Calculations on the V_Al-Si_Al associate in corundum (alumina) (charge -1, spin 1/2, about C1 symmetry, nucleus: Si with 6 O at 1.75 to 1.88 Å, part of the defect, 5.48 Å from the atom with the most spin) with PBEsol on HSE06 geometries (remark: the isotropic part lacks core polarization) yield a Si-29 contact hyperfine constant of 0.39 MHz and a ²⁹Si anisotropic HFCC A_aniso (A∥ = A_iso + 2A_aniso) of -0.08 MHz.

With r²SCAN+rVV10, we obtain for an unsupported (100) nanosheet comprising 4 cationic layers of orthorhombic Pbcn-HfO2 (indexed on a 4.9 × 5.7 × 5.2 Å cell, bare) (remark: not checked against measurements) a cation interlayer distance d_1,2, counted from the surface and averaged over the two sides of the slab of 2.431 angstrom and a cation interlayer distance d_2,3, counted from the surface and averaged over the two sides of the slab of 2.456 angstrom.